Calculated properties

r2SCAN+rVV10 gives hafnium selenide (HfSe) (space group P-6m2, #187) a calculated density of 11.18 g/cm³, an E_compound − E_competing phases of -70 meV per atom, a cohesion energy of 6.07 eV per atom and a density of states at the Fermi level of 0.06 per eV per atom.
r²SCAN predicts that Rh2CrSn intermetallic (space group I4/mmm, #139) has a calculated density of 10.33 g/cm³, an E_compound − E_competing phases of -95 meV per atom, a cohesion energy of 4.82 eV per atom and a density of states at the Fermi level of 0.53 per eV per atom.